Calculated properties

1. platinum (Pt) (Fm-3m, #225), freestanding 1.76-nm-thick (100)-oriented thin film, conduction along [011] at 300 K, 9 atomic planes thick: RPBE on rescaled PBEsol geometries (remark: not checked against measurements) ballistic-limit G/W 36.4 G₀/nm, ballistic conductance per unit cross-sectional area 1.57 ×10¹⁵ S/m², bulk-normalized ballistic conductance per area 0.781, σ/σ_bulk (same constant τ) 0.579
2. iridium (Ir) (Fm-3m, #225), freestanding 2.22-nm-thick (111)-oriented thin film, conduction along [1-21] at 300 K, 10 atomic planes thick: r2SCAN meta-GGA (remark: not checked against measurements) width-normalised ballistic conductance for a chemical potential shift of -0.2 eV 48.4 G₀/nm, width-normalised ballistic conductance for a chemical potential shift of -0.1 eV 48.2 G₀/nm, width-normalised ballistic conductance for a chemical potential shift of +0.1 eV 49.1 G₀/nm, width-normalised ballistic conductance for a chemical potential shift of +0.2 eV 46.7 G₀/nm